First-principles data

| formula | case | method | remark | log10 of the net turnover frequency in s⁻¹ at 150 °C, neglecting competing reactions | log10 of the net turnover frequency in s⁻¹ at 250 °C, neglecting competing reactions | log10 of the net turnover frequency in s⁻¹ at 350 °C, neglecting competing reactions |
|---|---|---|---|---|---|---|
| methylated amorphous SiO2 with 2.8 Si-CH3/nm² and 1.4 OH/nm² (model of SiOCH) | reaction O-H* + Ru(cymene)(chd) → O-Ru(cymene)(chd·H)* (Ru(cymene)(chd) = (1,3-cyclohexadiene)(p-cymene)ruthenium) at a full inhibitor layer of (dimethylamino)trimethylsilane (bound by SiMe3(NMe2) + H* → SiC3H9* + C2H7N; 0.7 per nm²), 1.45 nm² slab cell, gas phase at 10 Pa | transition-state theory on r2SCAN+rVV10 | not checked against measurements; from a constrained structure, not a true saddle; one patch of a glass that a learned potential made; the product can fall back, so it assumes a further step that takes 1 s; the slab may have a lower form; with estimated vibrations | -14.5 | -13.5 | -13.9 |